First-principles data

crystal & space group & case & method & remark & result \\
\hline
Si: silicon with 1 As and 3 Si added, in charge state +2, structure 170059 & - & - & r²SCAN & - & energy from the start -0.32 eV \\
NpOSe & P4/nmm & face: (0 0 1) & PET-OMat, on slabs that it relaxed and DFT didn't & - & mean surface energy of the equilibrium shape, from slabs that a learned potential alone relaxed 0.38 J/m²; share of the equilibrium shape on its main form of face, from slabs that a learned potential alone relaxed 67 %; flatness of the equilibrium shape, from slabs that a learned potential alone relaxed 4.07; elongation of the equilibrium shape, from slabs that a learned potential alone relaxed 1; sphericity of the equilibrium shape, from slabs that a learned potential alone relaxed 0.67; share of the equilibrium shape on {001}, from slabs that a learned potential alone relaxed 67 % \\
ordered In$_{0.5}$Al$_{0.5}$I$_{2}$ & C2/m, monoclinic & - & HSE06+D3 & - & calculated least direct gap 2.09 eV; density 5.08 g/cm³; energy above competing phases 105 meV/atom \\
solute Au in host Al (T = 200 °C, +0.6 GPa applied) & - & - & LDA & positive pressure is hydrostatic tension & solute-vacancy binding energy 0.149 eV; exchange barrier 0.527 eV; attempt frequency 0.752 THz; log10 of the solute's D in cm²/s -14.26 \\
BaCaPt & P4/nmm, tetragonal & - & r2SCAN+rVV10 & - & net magnetic moment 0.00 μB per atom \\
AlGaS$_{3}$ & R-3m, rhombohedral & (0001)-oriented surface & r2SCAN+rVV10 & - & semilocal ionisation energy 7.46 eV; semilocal electron affinity 5.43 eV \\
rock salt TeY & - & compare: structure & PBEsol against the same structure & - & energy in PBEsol above the lower structure in its try's report 38 meV per atom \\
MgZn$_{3}$Se$_{3}$Te grown cation-first on Ga$_{2}$In$_{2}$PAs$_{3}$ that is strained by +0.45% & - & - & PBEsol & - & size of the barrier's strain 0.417 % \\
Ho$_{2}$LuNi$_{2}$ & C2/m, monoclinic & - & r²SCAN & 4f moments left out; the magnetic order is undecided & largest atomic moment 0.04 μB; magnetisation 0.03 T; lead of parallel spins over the best other order 4 meV per magnetic atom \\
InNaO$_{6}$Si$_{2}$ pyroxene & - & - & r2SCAN+rVV10 & - & net magnetic moment 0.00 μB per atom \\
two-thirds Cl-terminated, one-third N-terminated Ge(111) surface held at +1% strain & - & - & PBEsol & - & grafting energy 0.734 eV per site \\
ScOF & Pca21 & - & GW (G₀W₀@r2SCAN) & - & calculated band gap 7.43 eV \\